Computed values

## wurtzite Al0.67Sc0.33N(0001) capacitor with Zr-terminated ZrB2(0001) electrodes under short-circuit boundary conditions, 8 cation planes thick, ordered alloy with zigzag chains of the rarer cation, AlB2-type ZrB2 strained to fit the film, abrupt single-domain model, at the interface that the polarization points away from
r²SCAN+rVV10 results
remark: not checked against measurements
area-normalised count of contacts from film scandium to electrode zirconium: 10.9 per nm²
min. contact length (film Sc to electrode Zr): 3.05 angstrom
average Sc(film)–Zr(electrode) bond length: 3.08 angstrom